First-principles data

Task: estimate the HISS result for a Si dangling bond (backed by three Si) near the interface of SiO2 on Si0.75Ge0.25(001) strained to Si (0.8 Å into the Si0.75Ge0.25 from interface 2, total charge +1, reaction: Si-H + H on an anion → bare Si + H2) (remark: one path at one site in one model; the H2 is bound to the site; the same calculation in HSE06 missed its lab check).
Answer: ΔE of the transition state vs. lone neutral DB, free H2 and one hole at E_VBM(Si0.75Ge0.25) 0.52 eV and final-state energy relative to the isolated neutral dangling bond, gas-phase H2 and a hole at the Si0.75Ge0.25 VBM 0.20 eV